compound, symmetry, system, method, remark, surface energy σ [J/m²]
Li₂CaSnS₄, I4̄2m, (103)-oriented surface, r²SCAN+rVV10, perhaps lowered by a distortion, 0.63
K₂BiIrO₆, Fm3̄m, (331)-oriented surface, r2SCAN meta-GGA, -, 0.42
Dy₂MgTiO₆, R3m, (0001)-oriented surface, r2SCAN meta-GGA, -, 0.69
Cd2AuAlS4, I-42m, (101) surface, r2SCAN meta-GGA, -, 0.32